## thermal Ir ALD on Ir(111) with CpIr(C2H4)2 as the precursor, O₂ as the first co-reactant and H₂ as the second, doses: 10 Pa for 2 s then 100 Pa for 10 s then 100 Pa for 10 s, with 5 s purges
a mean-field microkinetic model on optB88-vdW//rev-vdW-DF2 (worse than guessing on published processes) results
remark: this model missed its lab check; the model has no sink for the precursor's carbon, so any that stays limits growth; no growth of Ir; that may be false, as this functional puts deposition too far uphill; the outcome rests on a by-product's vapour pressure, which is very unsure
net per-cycle Ir growth at 400 °C: -0.057 atoms/nm²